First-principles data

crystal  symmetry  system  method  remark  result
AgIn2Sn2  I4/mmm  +1% uniaxial strain along [110]  PBEsol  doubtful  total energy per atom referenced to zero strain 0.302 meV per atom
molybdenum ditelluride  -  free-standing 2D crystal  PET-OMAD-S (machine-learned potential)  without LO-TO splitting  highest-frequency Γ mode without LO–TO splitting 293 cm^-1
GaAl3Sb4  Pmm2  -  LDA  -  mean density of states in a window of roughly ±0.2 eV centred on EF 0.573 states/eV per atom
HfPtSSe3  -  free-standing 2D crystal  PBEsol  doubtful  EA 4.9 eV